{"formula": "Cr3Co", "sg": "Pm-3n", "case": "under uniaxial strain of -0.8% in the [001] direction", "xc": "r2SCAN meta-GGA", "remark": "doubtful", "V/N [Å³/atom]": 11.1}
{"formula": "Al5GaPAs2Sb3", "sg": "Cm", "xc": "DFT-LDA", "remark": "doubtful: it includes the strain energy of another functional's geometry", "formation enthalpy [eV atom⁻¹]": -0.28}
{"formula": "Gd3AlO", "sg": "P-4m2", "xc": "vdW-DF-cx+U", "average DOS within approximately ±0.4 eV of the Fermi level [states/eV per atom]": 0.514, "maximum spin magnetic moment on a single atom [Bohr magnetons]": 6.978}
{"formula": "ScFeC2", "sg": "P4/nmm", "xc": "HSE06 hybrid DFT", "magnetic moment [μB per atom]": 0.64}